We ran r2SCAN on HSE06 geometries on a Cr-on-Al substitution (Cr_Al) in 2H-AlN (charge -1, spin 2, about C3v symmetry, nucleus: Al with 4 N at 1.83 to 1.91 Å, 3.12 Å from the atom with the most spin, mean of 6 alike) and found that its quadrupole coupling constant C_Q(²⁷Al) is -4.85 MHz and its spin density integrated over the atom's Voronoi cell is 0.021 electrons.

When a Ta-on-Al substitution (Ta_Al) in corundum (Al2O3) (charge 0, spin 1, about C3 symmetry, nucleus: Al with 6 O at 1.84 to 2.00 Å, 3.5 Å from the atom with the most spin, mean of 3 alike) is calculated with r2SCAN on HSE06 geometries, the quadrupole coupling constant C_Q(²⁷Al) is -4.86 MHz and the spin density integrated over the atom's Voronoi cell is 0.004 electrons.